DFT results

Calculations on the B<sub>Ga</sub>–Mn<sub>Ga</sub> pair in wurtzite GaN (No. 186) (charge 0, C1 symmetry, local vibrational mode: the 3rd highest of 9) with PBEsol at r²SCAN's lattice (remark: may lie within the host's longitudinal optical band) yield an ω<sub>harm</sub> of 735 cm-1.

With RPBE//r²SCAN+rVV10, we obtain for the ligand transfer F* + Si(CH3)4 → CH3* + SiF(CH3)3, which hands CH3 to a top Ga atom (originally bonded to 5 F) on glassy GaF<sub>3</sub> (in-plane supercell area: 1.39 nm2) (remark: r2SCAN+rVV10 missed its lab check on barriers; one site of one small amorphous model; the product has a lower form) a maximum energy climb along the path through desorption, from any state to a later one of 1.57 eV.

Calculations on Ti substituting for Ni at the Σ11 (113)[1-10] symmetric tilt grain boundary in fluorite NiSi2 (one solute atom per 0.72 nm²) with r2SCAN meta-GGA (remark: not checked against measurements) yield a segregation energy from its most stable form, off the lattice sites beside an empty Ni site, in bulk NiSi2 (negative if bound) (most stable site) of -0.95 eV.

With HSE06 + one-dimensional multiphonon theory, we obtain for the Ge<sub>Si</sub>–Sn<sub>Si</sub> pair in alpha-quartz SiO<sub>2</sub> (net magnetization 1 μB (q = -1), 0 μB (q = -2)) (remark: the same atoms are lower as another defect; the repulsion is overstated; such values missed their lab check badly, and real capture can be far faster) a direct multiphonon-emission cross section for conduction-band electron capture at 300 K, q = -1 of 3.4e-18 cm², a direct multiphonon-emission cross section for conduction-band electron capture at 150 K, q = -1 of 1.7e-19 cm², a direct multiphonon-emission cross section for conduction-band electron capture at 450 K, q = -1 of 1.3e-17 cm², an electron trapping coefficient at 300 K via direct multiphonon emission, trap charge state -1 prior to capture of 5.7e-11 cm³/s and a thermal activation energy of σ<sub>n</sub> near 300 K, electron capture at q = -1 of 0.09 eV.

Calculations on S<sub>O</sub> in ordered Hf<sub>0.5</sub>Zr<sub>0.5</sub>O<sub>2</sub> (No. 7) (polar orthorhombic phase, Hf and Zr in alternate (001) planes, charge -1, spin 1/2, on the O site with 1 Hf and 2 Zr at a mean 2.11 Å, about C1 symmetry, nucleus: Hf with 7 O at 2.03 to 2.27 Å, 3.42 Å from the atom with the most spin) with HSE06 hybrid DFT (remark: hardly checked against measurements for such a metal; the isotropic part lacks core polarization) yield an A<sub>iso</sub>(¹⁷⁷Hf) of 7.72 MHz and a ¹⁷⁷Hf anisotropic hyperfine parameter b (A∥ = a + 2b) of -0.38 MHz.

Calculations on 4L GaS (AbbA/CaaC/AbbA/BaaB) (site order: bottom to top, uppercase = anion) with r²SCAN+rVV10 (remark: not checked against measurements) yield an interlayer binding energy E<sub>b</sub> per interface of 15.58 meV/Å^2, a ΔV (top vacuum − bottom vacuum) of -0.5 mV and an out-of-plane 2D polarization (positive upward) of -0.004 pC/m.

Calculations on Si/Ti-terminated C54-TiSi<sub>2</sub>(131) slab with O in a subsurface interstitial position (axes a < b < c, the most weakly bound atom of an adsorbed layer of 9.5 O atoms/nm² (7 per cell), with the others left on the surface, most stable site up to 2.15 Å deep) with BEEF-vdW on rescaled rev-vdW-DF2 geometries (remark: the same calculation in rev-vdW-DF2 missed its lab check on pure metals) yield a relative energy (on-surface oxygen taken as zero) of 0.36 eV.

Calculations on the reaction CoH(PF3)4* → Co(PF3)4* + H* on Si-terminated CoSi2(111) precovered with 6.1 Si per nm² (1.49 nm² cell) with RPBE//rev-vdW-DF2 (remark: the barrier may be too low, as DFT didn't follow the whole path) yield an E<sub>a</sub>,app (from the gas-phase reactant) of 0.89 eV.